Simulation summary

formula; symmetry; case; method; remark; E_f [eV atom⁻¹]; observed
Zr2Ti3Ge4; P21/c; -; PET-OMat-S (machine-learned potential); -; -0.83; -
Pd6AlBi; Amm2; -; PBEsol; -; -0.46; -
PbMgSSe; Cm; -; r²SCAN; doubtful: it includes the strain energy of another functional's geometry; -1.03; -
CaPdGaGe; R3m; -; r²SCAN; -; -0.63; -
Hf₄AuAsO₂; P-6m2; -; r²SCAN; -; -1.54; -
Zr₄Pt₂NiPd; P1; P1 site ordering, fraction of unlike pairs = 56%; HSE06; doubtful: it includes the strain energy of another functional's geometry; -0.94; -
In5BiSe4; Immm; -; r²SCAN; -; -0.44; -
TiGa₄; Im-3m; -; TM; doubtful: it includes the strain energy of another functional's geometry; 0.07; -
Rh₃Ir; P6₃/mmc; -; r²SCAN; doubtful: it includes the strain energy of another functional's geometry; 0.06; -
Cs₂TiWN₄; I-4; -; MS-PBEl; doubtful; -0.71; -
NaHf₂N₃; P-3m1; -; r²SCAN; -; -1.76; -
Na₂MgGeS₄; I-42m; -; HSE06; -; -1.05; -
BaAu₃Ni₂; P6/mmm; -; PBEsol; -; -0.26; -
U3O8; P-62m; -; BEEF-vdW; doubtful: it includes the strain energy of another functional's geometry; -3.26; U3O8 (Amm2): formation enthalpy -3536 kJ/mol (298 K, combustion calorimetry)
TiSnPtSe6; P3m1; -; r2SCAN+rVV10; doubtful: it includes the strain energy of another functional's geometry; -0.71; -
Sn₃Ge₃Se₅Te; P3m1; -; LDA; doubtful: it includes the strain energy of another functional's geometry; -0.31; -
Sn₅Ge₆C; Pm; -; MS-B86bl; doubtful: it includes the strain energy of another functional's geometry; 0.32; -
Ni₂AuBi; F-43m; -; PBEsol; -; 0.32; -
Nb₂RhCo₃; R-3m; -; RPA@r2SCAN; -; -0.15; -
SrLaCu₂In₁₂; I4/mmm; -; r²SCAN; -; -0.26; -
Os₂CoGe; F-43m; -; SevenNet-0 (machine-learned potential); -; 0.27; -
Fe₄CoPd₃B₄; Amm2; -; PET-OMat-S (machine-learned potential); -; -0.09; -
VNi₂S₆; C2/m; -; r2SCAN+rVV10; -; -0.60; -
Ca₃Mn₂CoRu₃P₆; F222; -; PBEsol; -; -0.91; -